DFT results

[r²SCAN+rVV10] Nb_W–V_Se complex in free-standing monolayer 2H-WSe2 (remark: a lower bound, as the guest's own compounds aren't counted; not checked against measurements): formation energy of the neutral defect, W-rich, relative to body-centred cubic Nb = 1.05 eV, formation energy of the neutral defect, Se-rich, relative to body-centred cubic Nb = 0.24 eV